Sc4CuC2Bi (P-6m2); r2SCAN; average interband dielectric loss factor ε″ over the 800–2500 nm band: 20
LaPdAuSn2 (I-4m2); r2SCAN; average interband dielectric loss factor ε″ over the 800–2500 nm band: 18
MgZr5Ru4 (P4/mmm); r2SCAN; average interband dielectric loss factor ε″ over the 800–2500 nm band: 42
Mn6NiRh (P4/mmm); r2SCAN; average interband dielectric loss factor ε″ over the 800–2500 nm band: 26
Pd3AuO6 (Cmmm); r2SCAN; average interband dielectric loss factor ε″ over the 800–2500 nm band: 15
ScRhAu2 (I4/mmm); r2SCAN; average interband dielectric loss factor ε″ over the 800–2500 nm band: 27
Au7Zn3 (C2/m); r2SCAN; average interband dielectric loss factor ε″ over the 800–2500 nm band: 31
Zr3GeC (Cmcm); r2SCAN; average interband dielectric loss factor ε″ over the 800–2500 nm band: 20
Y2As (Cmcm); r2SCAN+rVV10; average interband dielectric loss factor ε″ over the 800–2500 nm band: 24
La3Zn4Si4 (Immm); r2SCAN; average interband dielectric loss factor ε″ over the 800–2500 nm band: 27
HfCuGe2 (P4/nmm); r2SCAN; average interband dielectric loss factor ε″ over the 800–2500 nm band: 31
ScTa5C5 (C2/m); r2SCAN; average interband dielectric loss factor ε″ over the 800–2500 nm band: 29